We ran HSE06 on Pb3SnTe4 (Pm-3m, no. 221) (remark: without spin-orbit coupling) and found that its theoretical E_gap is 0.4 eV.
When AuScO2 (R-3m, no. 166) is calculated with HSE06, the theoretical E_gap is 3.0 eV.